First-principles data

Ta3Al2C3Si2 [R3m], (10-10)-plane biaxial strain: +1.5% by LDA -> density of states within about 0.2 eV of the Fermi level 0.236 states/eV per atom
TiMoS2Se2 [P3m1], uniaxial strain ε = -1% along [1-100] by PBE+D3(BJ) (remark: doubtful) -> density of states within about 0.2 eV of the Fermi level 0.217 states/eV per atom
HfMoN2 [P-6m2], at 9 gigapascals by PBEsol -> density of states within about 0.2 eV of the Fermi level 0.275 states/eV per atom, mean Fermi velocity 2.642 10⁵ m/s
CdSnP2 (cadmium tin diphosphide) [R3m], uniaxial strain ε = -0.8% along [1-100] by PBE+D3(BJ) -> density of states within about 0.2 eV of the Fermi level 0.124 states/eV per atom